First-principles data

The reaction [C4H9S]* + HfCp(OMe)3 → OMe* + [C4H9S]Hf(C5H5)(OMe)2 (HfCp(OMe)3 = (cyclopentadienyl)trimethoxohafnium) at a full inhibitor layer of butanethiol (bound by BuSH + OH* → C4H9S* + H2O; 3.3 per nm²) on OH-terminated amorphous HfO2 (6.7 OH nm⁻²) (supercell area of 1.19 nm²) was studied in r²SCAN+rVV10 (remark: not checked against measurements; in the adsorbed product the ligand only bridges to the surface; one patch of a glass that a learned potential made), where its reaction energy (from the separated reactants to the adsorbed products) equals -0.61 eV.
The reaction O-[C3H9Si]* + NiCp2 → O-Ni(C5H5)* + [C3H9Si]C5H5 (NiCp2 = bis(cyclopentadienyl)nickel) at a full inhibitor layer of (dimethylamino)trimethylsilane (bound by SiMe3(NMe2) + H* → SiC3H9* + C2H7N; 0.7 per nm²) on methylated amorphous SiO2 with 2.8 Si-CH3/nm² and 1.4 OH/nm² (model of SiOCH) (supercell area of 1.45 nm²) was studied in HSE06-D3(BJ)//r²SCAN+rVV10 (remark: not checked against measurements; one patch of a glass that a learned potential made; the slab may have a lower form), where its reaction energy (from the separated reactants to the adsorbed products) equals 1.41 eV.
The reaction NH2* + ethanedithiol → C2H5S2* + NH3 (ethanedithiol = 1,2-ethanedithiol) on amorphous Si3N4 with 4.3 NH2 and 4.3 NH per nm² (1.16 nm² cell) was studied in rev-vdW-DF2//r²SCAN+rVV10 (remark: not checked against measurements; its edge-sharing tetrahedra may be unusually reactive; one patch of a glass that a learned potential made; the slab has a lower form), where its reaction energy (from the separated reactants to the adsorbed products) equals -0.72 eV and its desorption energy of the gaseous product equals 0.49 eV.
The reaction C3H7O* + H2 → iPrOH + H* at a full inhibitor layer of isopropanol (bound by iPrOH → C3H7O* + ½ H2; 3.8 per nm²) on bare Ru(0001) (1.57 nm² cell) was studied in rev-vdW-DF2//r²SCAN+rVV10 (remark: r2SCAN+rVV10 missed its lab check on layers' densities and losses), where its reaction energy (from the separated reactants to the adsorbed products) equals -0.27 eV, its reaction energy (from the separated reactants to the separated products) equals 0.30 eV and its desorption energy of the gaseous product equals 0.57 eV.